Calculations on BiPPbSn in R3m with LAK yield an electronic DOS in a window of about ±0.2 eV centered on the Fermi energy of 0.388 states/eV per atom and an average v$_F$ of 7.524 10⁵ m/s.
With GGA-PBEsol, we obtain for Mo$_3$Ru$_4$Ti in Cmmm (using the TiNb$_3$Ru$_4$ cell parameters) an electronic DOS in a window of about ±0.2 eV centered on the Fermi energy of 0.721 states/eV per atom.
With GGA-PBEsol, we obtain for a two-dimensional (2D) nanosheet of Mo$_2$Se$_6$Ti (using the TiMo$_2$S$_6$ cell parameters) an electronic DOS in a window of about ±0.2 eV centered on the Fermi energy of 0.379 states/eV per atom.
With RPBE, we obtain for Ag$_3$Cu$_3$Pb$_2$ in Pmm2 an electronic DOS in a window of about ±0.2 eV centered on the Fermi energy of 0.274 states/eV per atom.